First-principles data

PBEsol run on rhombohedral TiBiFe2O6 (space group R3, rhombohedral), biaxial ε∥ = -2%, (0001) plane finished: a = 5.164 Å, c-axis lattice parameter = 14.43 Å, theoretical density = 6.946 g/cm³, avg. NN distance rNN = 1.970 Å, shortest Fe nearest-neighbour distance = 1.937 Å, d_max from Fe to its first coordination shell = 2.125 Å
PBE run on Sb2Te3, sheet finished: a = 4.316 Å, avg. NN distance rNN = 3.054 Å, z_max − z_min of the atomic positions = 7.407 Å
PBE run on monoclinic ZnAl2P2I2 (space group C2, monoclinic), biaxial ε∥ = -1%, (001) plane finished: a = 7.941 Å, b = 11.48 Å, c-axis lattice parameter = 5.804 Å, theoretical density = 3.667 g/cm³, avg. NN distance rNN = 2.428 Å, shortest P nearest-neighbour distance = 2.299 Å
r2SCAN run on tetragonal Ta2Nb2CN3 (space group P4/mmm, tetragonal), at 2 GPa finished: a = 4.417 Å, c-axis lattice parameter = 4.413 Å, theoretical density = 11.61 g/cm³, avg. NN distance rNN = 2.206 Å, shortest Ta nearest-neighbour distance = 2.206 Å, d_max from Ta to its first coordination shell = 2.208 Å
r2SCAN run on orthorhombic Nb2CSi (space group Pmmn, orthorhombic), at 8 GPa finished: a = 3.084 Å, b = 4.742 Å, c-axis lattice parameter = 7.488 Å, theoretical density = 6.851 g/cm³, avg. NN distance rNN = 2.227 Å, shortest C nearest-neighbour distance = 2.104 Å
PBEsol run on Pt5Pd3Si8 (space group Pm), +2% uniaxial strain along [001] finished: a = 5.531 Å, b = 3.531 Å, c-axis lattice parameter = 12.17 Å, theoretical density = 10.61 g/cm³, avg. NN distance rNN = 2.426 Å, shortest Pt nearest-neighbour distance = 2.417 Å
PBEsol run on cubic BaTiO3 (space group Pm-3m, cubic) finished: a = 3.984 Å, theoretical density = 6.122 g/cm³, avg. NN distance rNN = 2.157 Å, shortest O nearest-neighbour distance = 1.992 Å, d_max from O to its first coordination shell = 1.992 Å; vs experimental value: a = 3.98 Å (perovskite (E2_1), indexed as cubic perovskite type), density = 6.017 g/cm³ (cubic, above 393 K)
PBE run on monoclinic SnGeSi2O8 (space group P2/m, monoclinic), biaxial ε∥ = +2.4%, (001) plane finished: a = 4.547 Å, b = 2.962 Å, c-axis lattice parameter = 8.716 Å, theoretical density = 5.314 g/cm³, avg. NN distance rNN = 1.857 Å, shortest Ge nearest-neighbour distance = 1.933 Å